With SCAN+rVV10, we obtain for the (100) surface plane of WAlO4 (Cmmm) (15.9 Å thin film) a density of states within about 0.2 eV of the Fermi level of 0.100 states/eV per atom.
Calculations on Mg3Ag2Ga9 (C2/m) with HSE12 (remark: doubtful) yield a density of states within about 0.4 eV of the Fermi level of 0.216 states/eV per atom.
With optB86b-vdW, we obtain for Cr2FeAl (F-43m) (remark: doubtful) a net magnetic moment of 0.26 μB per atom.
Calculations on neutral interstitial La in LaRu2GeP (I4mm) (supercell of 25 atoms) with r2SCAN yield a largest shift of a host atom of 0.672 Å.